DFT results

LAK run on ordered Mg₀.₅Zn₀.₅Se (P4̄m2), biaxially strained by +1% in the (100) plane finished: m_e* = 0.19 m0
PBEsol run on Sr₃HfTiO₇ (I4mm), (110)-plane biaxial strain: +2%, cell clamped out of plane finished: m_e* = 0.67 m0
PBE run on InAlB₂N₄ (R3m) finished: m_e* = 0.37 m0
LDA run on Ag5Ti2F13 (C2/m) finished: m_e* = 0.81 m0
revPBE+D3(BJ) run on InAlO₃ (R32), biaxially strained by +1% in the (0001) plane finished: m_e* = 0.25 m0
LDA run on ordered Ti₀.₅Zr₀.₅C (P6₃mc) finished: m_e* = 0.28 m0
GFN1-xTB (tight binding) run on 39R-SiC, +1.5% [0001] uniaxial strain finished: m_e* = 0.64 m0 [measured: unstrained SiC (α, wurtzite, P63mc): electron mass = 0.6 m_e]
LAK run on SnWO₅ (Pm) (remark: doubtful) finished: m_e* = 0.53 m0
LDA run on As₆SSe₄Te₄, 2D slab, at the lattice parameters of Sb₆SSe₄Te₄ (remark: doubtful: a control may not isolate what it is meant to, or may not be quite as described) finished: m_e* = 0.25 m0
r2SCAN run on CuBiSCl2 (Cmcm) finished: m_e* = 0.46 m0
PBEsol run on In3AlP4 (R3m) finished: m_e* = 0.09 m0
SCAN run on Bi₂PbSnO₆ (Pmm2) finished: m_e* = 0.62 m0
PBEsol run on GaB₄N₅ (R3m), biaxially strained by +1% in the (101̄0) plane finished: m_e* = 0.48 m0
r2SCAN run on K4HgP2 (R-3m) finished: m_e* = 0.31 m0
PBEsol run on CaGa₂S₄ (Cccm), under uniaxial strain of +1.5% in the [100] direction, other dimensions fixed finished: m_e* = 0.46 m0
RPBE run on WMoSe₃Te, 2D slab, uniaxial strain of +1.5% in the sheet plane, transverse to the shortest primitive vector, no Poisson relaxation finished: m_e* = 0.46 m0
WC run on MoSeTe (R3m) finished: m_e* = 0.48 m0
PBEsol run on Ag₅PS₄Cl₂ (Amm2) finished: m_e* = 0.22 m0
PBE run on Cd₂ZnTe₃ (Cm), +0.5% [001] uniaxial strain finished: m_e* = 0.06 m0
PBE run on Ga₆NP₅ (C222), biaxially strained by -1.2% in the (001) plane (remark: doubtful) finished: m_e* = 0.11 m0
PBE run on CdInAlO4 (Imma), +1.2% biaxial strain in the (001) plane finished: m_e* = 0.21 m0
optB88-vdW run on GeBi₃SbTe₇ (P3m1) finished: m_e* = 0.13 m0
PBEsol+D3 run on MgCdSn₂O₆ (R3), biaxially strained by +1% in the (0001) plane finished: m_e* = 0.21 m0
PBE run on Au₃TaS₂Te₂ (Cmm2) finished: m_e* = 0.24 m0
SCAN run on ThPdSn (F4̄3m) finished: m_e* = 0.28 m0
PBEsol run on Ta₂O₅ (Cmmm), biaxially strained by +0.5% in the (001) plane (remark: doubtful) finished: m_e* = 0.39 m0
PBEsol run on InGaAlP3 (P3m1) finished: m_e* = 0.13 m0
PBE run on ScInGaN₃ (P3̄m1) finished: m_e* = 0.30 m0
r2SCAN run on Cs₃TaO₈ (I4̄2m), biaxially strained by +3% in the (110) plane finished: m_e* = 1.13 m0
GFN1-xTB (tight binding) run on B3P2As (I-4m2), +1% uniaxial strain along [100] finished: m_e* = 0.44 m0
PW91 run on ordered Sn₀.₇₅Si₀.₂₅O₂ (R3̄) finished: m_e* = 0.16 m0
r2SCAN run on KSn2Cl5 (I4/mcm), at 4 GPa finished: m_e* = 0.43 m0